First-principles data

| Formula | Symmetry | System | Functional | Remark | Ionization energy from the highest occupied level [eV] |
|---|---|---|---|---|---|
| SrO | #225 | (210) slab, bulk cleaved between atomic layers separated by 1.15 Å, 16.2 Å slab with Sr and O in each outermost layer, after relaxation in the 1×1 in-plane cell | r2SCAN | may depend on the slab's thickness; may be a surface state | 3.68 |
| TiO2 | #136 | (001) slab, rutile-type structure, 17.7 Å slab, with a stepped cut in a cell of 4.60 × 9.19 Å | r2SCAN | may depend on the slab's thickness; may be a surface state | 6.34 |